With scalar-relativistic PBE0, we obtain for an isolated system of one neutral iron atom and one neutral tungsten atom (lowest state identified, atoms colliding head-on, vs. initial relative kinetic energy) (remark: not checked against measurements) a distance of closest approach (at 300 eV) of 0.840 Å, a distance of closest approach (at 1000 eV) of 0.638 Å and a distance of closest approach (at 3000 eV) of 0.4626 Å.
With scalar-relativistic ωB97M-V, we obtain for an isolated system of one neutral silicon atom and one neutral technetium atom (lowest state identified, atoms colliding head-on, vs. initial relative kinetic energy) (remark: not checked against measurements) a distance of closest approach (at 1 eV) of 1.660 Å, a distance of closest approach (at 3 eV) of 1.595 Å, a distance of closest approach (at 10 eV) of 1.450 Å, a distance of closest approach (at 30 eV) of 1.252 Å, a distance of closest approach (at 100 eV) of 1.001 Å and a distance of closest approach (at 300 eV) of 0.761 Å.
Calculations on an isolated system of one neutral rhodium atom and one neutral osmium atom (lowest state identified, atoms colliding head-on, vs. initial relative kinetic energy) with scalar-relativistic ωB97M-V (remark: not checked against measurements) yield a distance of closest approach (at 300 eV) of 0.955 Å, a distance of closest approach (at 1000 eV) of 0.729 Å and a distance of closest approach (at 3000 eV) of 0.536 Å.
With scalar-relativistic Hartree-Fock, we obtain for an isolated system of one neutral scandium atom and one neutral bismuth atom (lowest state identified, atoms colliding head-on, vs. initial relative kinetic energy) (remark: not checked against measurements) a distance of closest approach (at 300 eV) of 0.908 Å, a distance of closest approach (at 1000 eV) of 0.654 Å and a distance of closest approach (at 3000 eV) of 0.4617 Å.
With scalar-relativistic ωB97M-V, we obtain for an isolated system of one neutral aluminum atom and one neutral krypton atom (lowest state identified, atoms colliding head-on, vs. initial relative kinetic energy) (remark: not checked against measurements) a distance of closest approach (at 1000 eV) of 0.4964 Å and a distance of closest approach (at 3000 eV) of 0.3238 Å.
With scalar-relativistic PBE0, we obtain for an isolated system of one neutral fluorine atom and one neutral arsenic atom (lowest state identified, atoms colliding head-on, vs. initial relative kinetic energy) (remark: not checked against measurements) a distance of closest approach (at 1000 eV) of 0.4192 Å and a distance of closest approach (at 3000 eV) of 0.2735 Å.
Calculations on an isolated system of one neutral selenium atom and one neutral bromine atom (lowest state identified, atoms colliding head-on, vs. initial relative kinetic energy) with scalar-relativistic Hartree-Fock (remark: not checked against measurements) yield a distance of closest approach (at 1000 eV) of 0.614 Å and a distance of closest approach (at 3000 eV) of 0.4276 Å.
Calculations on an isolated pair of neutral I and Tl atoms (lowest electronic state found, head-on collision, by centre-of-mass energy) with scalar-relativistic ωB97M-V (remark: not checked against measurements) yield a distance of closest approach (at 300 eV) of 1.049 Å, a distance of closest approach (at 1000 eV) of 0.785 Å and a distance of closest approach (at 3000 eV) of 0.576 Å.
With scalar-relativistic MP2, we obtain for an isolated system of one neutral chromium atom and one neutral hafnium atom (lowest state identified, atoms colliding head-on, vs. initial relative kinetic energy) (remark: not checked against measurements; lacks spin-orbit coupling, which matters here; far from CCSD(T), as second order isn't enough) a distance of closest approach (at 10 eV) of 1.348 Å and a distance of closest approach (at 30 eV) of 1.222 Å.
With scalar-relativistic PBE0, we obtain for an isolated system of one neutral sulfur atom and one neutral lanthanum atom (lowest state identified, atoms colliding head-on, vs. initial relative kinetic energy) (remark: not checked against measurements) a distance of closest approach (at 1 eV) of 1.772 Å, a distance of closest approach (at 3 eV) of 1.720 Å, a distance of closest approach (at 10 eV) of 1.594 Å, a distance of closest approach (at 30 eV) of 1.398 Å, a distance of closest approach (at 100 eV) of 1.120 Å and a distance of closest approach (at 300 eV) of 0.838 Å.
With scalar-relativistic CCSD(T), we obtain for an isolated system of one neutral iron atom and one neutral indium atom (lowest state identified, atoms colliding head-on, vs. initial relative kinetic energy) (remark: not checked against measurements) a distance of closest approach (at 1 eV) of 2.046 Å, a distance of closest approach (at 3 eV) of 1.887 Å and a distance of closest approach (at 300 eV) of 0.844 Å.
Calculations on an isolated system of one neutral beryllium atom and one neutral bromine atom (lowest state identified, atoms colliding head-on, vs. initial relative kinetic energy) with scalar-relativistic PBE0 (remark: not checked against measurements) yield a distance of closest approach (at 1000 eV) of 0.3261 Å and a distance of closest approach (at 3000 eV) of 0.1929 Å.